Computed values

We ran HSE on a copper substitutional on titanium (Cu(Ti)) in anatase titanium dioxide (charge 0, spin 3/2, about C2v symmetry, nucleus: Ti with 6 O at 1.88 to 1.98 Å, 3.75 Å from the atom with the most spin, mean of 2 alike) (remark: hardly checked against measurements for such a metal; a lower, rearranged state exists) and found that its ⁴⁷Ti hyperfine matrix eigenvalue with the smallest absolute value is -0.91 MHz, its ⁴⁷Ti principal hyperfine coupling constant (intermediate in magnitude) is -1.13 MHz, its ⁴⁷Ti hyperfine matrix eigenvalue with the largest absolute value is -2.07 MHz and its core contribution to A_iso(⁴⁷Ti) is 0.27 MHz.